crystal & symmetry & case & functional & remark & result \\
\hline
tetragonal Nb6 Pt1 V1 & I4/mmm & - & HSE06 & - & density of states within about 0.4 eV of the Fermi level 0.684 states/eV per atom \\
orthorhombic Ge1 Rh5 Sc6 & Immm & neutral germanium antisite on the rhodium site (site 3 of 3), 24-atom cell & r2SCAN+D3(BJ) & - & density of states within about 0.4 eV of the Fermi level 0.503 states/eV per atom \\
tetragonal H4 Pd1 Rb2 & P4$_2$/mnm & substitutional antimony impurity at the palladium site, 1 in 8 & HSE06 & - & computed widest gap near the Fermi level 1.696 eV; computed gap between filled and empty levels 1.147 eV; net spin moment of the cell 1 μB; largest spin moment on one atom 0.085 μB \\
monoclinic H4 Lu1 O4 Sc3 Se4 & Cm & - & HSE06 & - & computed band gap 2.48 eV \\
(100)-oriented orthorhombic Bi2 Ge1 Rh3 surface & Cmc2$_1$ & 11.6 Å film & PET-OMAD-S (machine-learned potential) & - & surface energy 0.71 J/m² \\
HfPd4In3 & I4/mmm & (100) surface, 11.6 Å film & r²SCAN & - & density of states within about 0.2 eV of the Fermi level 0.405 states/eV per atom \\
Zn2WO4 & C2/c & - & PBEsol & without LO-TO splitting & highest zone-center phonon frequency 855 cm⁻¹ \\
orthorhombic Cd4 S4 Se1 Zn1 & Imm2 & substitutional indium impurity at the cadmium site (site 4 of 4), 1 in 12 & r²SCAN & - & lattice constant a 4.120 Å; lattice constant b 4.124 Å; lattice constant c 29.50 Å; mean distance from the doped site to its 4 nearest neighbours 2.554 Å; change in volume per atom 1.233 % \\
zircon-type LuVO$_4$ & - & substitutional germanium impurity at the vanadium site, 1 in 6 & r²SCAN & - & substitution energy 5.52 eV \\
(100)-oriented monoclinic Pd1 Te5 surface & P2/m & 20.3 Å film & PET-OMat-S (machine-learned potential) & - & surface energy 0.20 J/m² \\
tetragonal Ge2 Ni2 Yb1 & I4/mmm & neutral boron at an interstitial site, 25-atom cell & HSE06 & - & density of states within about 0.4 eV of the Fermi level 0.452 states/eV per atom \\
ScNbC2 & P63/mmc & (11-20) surface, 6.4 Å film & HSE06 & doubtful: it includes the strain energy of another functional's geometry & surface energy 2.66 J/m² \\
monoclinic As1 I5 Pb4 & C2/m & - & PBEsol & - & computed band gap 0.69 eV \\
ZrTi5C6 & C2/m & N substituting for C (site 1 of 2), 1 in 18 & WC & doubtful: it includes the strain energy of another functional's geometry & substitution energy -2.67 eV \\
rhombohedral Nb3 W1 & R$\bar{3}$m & neutral tungsten antisite on the niobium site, 32-atom cell & PBEsol & - & density of states within about 0.4 eV of the Fermi level 1.081 states/eV per atom \\
hexagonal B1 Co4 La1 & P6/mmm & substitutional yttrium impurity at the lanthanum site (18-fold site), 1 in 6 & PBEsol & - & lattice constant a 5.031 Å; lattice constant c 6.749 Å; mean distance from the doped site to its 18 nearest neighbours 2.866 Å; change in volume per atom -0.816 % \\
orthorhombic As1 Cu1 Te3 & Cmc2$_1$ & - & PBEsol & - & lowest optical phonon at the zone centre (negative if imaginary) 15.23 cm⁻¹ \\
ZrMoSi & Pnma & - & WC & - & density of states within about 0.4 eV of the Fermi level 0.490 states/eV per atom \\
delafossite CuGaO2 & R-3m & Pd substituting for Cu, 25% Pd & PBEsol & doubtful: the moment doesn't fit the electron count, so bands are partly filled on this k-mesh & net spin moment of the cell 0.515 μB; largest spin moment on one atom 0.160 μB \\
(11$\bar{2}$0)-oriented rhombohedral Br1 F6 K1 surface & R$\bar{3}$m & 3.8 Å film & HSE06 & - & electron affinity 3.64 eV \\
(111)-oriented cubic Mg2 O1 Sc6 surface & Fm$\bar{3}$m & 15.6 Å film & r²SCAN & - & mean distance to the nearest neighbour 2.437 Å; distance between the film's outermost nuclei 13.13 Å; shortest distance between two atoms 2.185 Å \\
PdAu4Ag4 & I4/mmm & (110) surface, 12.2 Å film & HSE06 & - & density of states within about 0.2 eV of the Fermi level 0.208 states/eV per atom \\
(100)-oriented monoclinic Al3 Ga2 P5 surface & C2 & 12.9 Å film & r²SCAN & - & ionization potential 5.31 eV \\
(100)-oriented monoclinic K1 S1 Tl1 surface & P2$_1$/m & 5.6 Å film & PBEsol & - & electron affinity 1.91 eV \\